DFT results

With r²SCAN+U, we obtain for orthorhombic ZrV2O5 in Cmc2_1 a volume per atom of 12 Å³ per atom.